DFT results

## an isolated pair of neutral O and Ta atoms, lowest electronic state found, the interaction energy over the bare nuclei's repulsion
scalar-relativistic r2SCAN results
remark: not checked against measurements
screening function at r = 0.2 Å: 0.218
screening function at r = 0.25 Å: 0.167
screening function at r = 0.3 Å: 0.130
screening function at r = 0.35 Å: 0.101
screening function at r = 0.4 Å: 0.0792
screening function at r = 0.45 Å: 0.0630